Simulation summary

We ran HSE06 with spin–orbit coupling on the Al0.75In0.25As/AlAs heterojunction on a (110) Al0.75Ga0.25As substrate and found that its electron barrier from the first layer into the second is -0.003 eV, its hole barrier from the first layer into the second is 0.297 eV, its theoretical first layer's gap is 1.695 eV and its theoretical second layer's gap is 1.989 eV.
When the GaSb0.1875P0.8125/Ge heterojunction on a (110) Ge substrate is calculated with HSE06 with spin–orbit coupling (remark: this method failed a lab check: barrier for electrons), the electron barrier from the first layer into the second is -0.267 eV.
We ran a dielectric-dependent hybrid with spin–orbit coupling on the KNbO3/Sr0.5Ba0.5HfO3 heterojunction on a (001) BaSn0.5Ti0.5O3 substrate (remark: this method failed a lab check: barrier for electrons) and found that its electron barrier from the first layer into the second is 2.682 eV.
When the InP0.1875As0.8125/InP0.625As0.375 heterojunction on a (001) GaAs0.1875Sb0.8125 substrate is calculated with HSE06 with spin–orbit coupling, the electron barrier from the first layer into the second is 0.201 eV, the hole barrier from the first layer into the second is 0.153 eV, the theoretical first layer's gap is 0.489 eV and the theoretical second layer's gap is 0.843 eV.
We ran HSE06 with spin–orbit coupling on the GaN/Ga0.1875Al0.8125N heterojunction on a (0001) GaN substrate and found that its electron barrier from the first layer into the second is 1.021 eV, its theoretical first layer's gap is 3.223 eV and its theoretical second layer's gap is 4.669 eV.
When the KSb0.75Ta0.25O3/La0.5Bi0.5Al0.25Lu0.75O3 heterojunction on a (001) KSb0.75Ta0.25O3 substrate is calculated with a dielectric-dependent hybrid with spin–orbit coupling (remark: this method failed a lab check: barrier for electrons), the electron barrier from the first layer into the second is 2.326 eV.
When the AlP0.3125As0.6875/GaP0.125As0.875 heterojunction on a (001) GaAs substrate is calculated with HSE06 with spin–orbit coupling, the electron barrier from the first layer into the second is 0.126 eV, the hole barrier from the first layer into the second is -0.655 eV, the theoretical first layer's gap is 1.930 eV and the theoretical second layer's gap is 1.401 eV.
We ran HSE06 with spin–orbit coupling on the Ge0.5Si0.5/Si0.25Ge0.6875Sn0.0625 heterojunction on a (001) Si0.25Ge0.75 substrate and found that its electron barrier from the first layer into the second is 0.244 eV, its hole barrier from the first layer into the second is -0.320 eV, its theoretical first layer's gap is 0.826 eV and its theoretical second layer's gap is 0.749 eV.
When the Ga0.0625Al0.9375N/Ga0.9375In0.0625N heterojunction on a (0001) GaN substrate is calculated with HSE06 with spin–orbit coupling, the electron barrier from the first layer into the second is -1.415 eV, the theoretical first layer's gap is 4.930 eV and the theoretical second layer's gap is 2.962 eV.
When the InP/Ga0.125In0.875P heterojunction on a (001) AlP0.4375Sb0.5625 substrate is calculated with HSE06 with spin–orbit coupling, the electron barrier from the first layer into the second is 0.011 eV, the hole barrier from the first layer into the second is -0.006 eV, the theoretical first layer's gap is 1.392 eV and the theoretical second layer's gap is 1.397 eV.
When the Ga0.9375In0.0625Sb/InAs heterojunction on a (001) InAs substrate is calculated with HSE06 with spin–orbit coupling, the electron barrier from the first layer into the second is -0.845 eV, the hole barrier from the first layer into the second is 0.628 eV, the theoretical first layer's gap is 0.516 eV and the theoretical second layer's gap is 0.300 eV.
When the In0.6875Ga0.3125P0.9375Sb0.0625/CdS heterojunction on a (110) CdS substrate is calculated with HSE06 with spin–orbit coupling (remark: this method failed a lab check: barrier for electrons), the electron barrier from the first layer into the second is -0.245 eV.